* TlGaSSe, As substituting for S in a sheet, 11.1% As: rVV10 (remark: doubtful) work function Φ 5.6 eV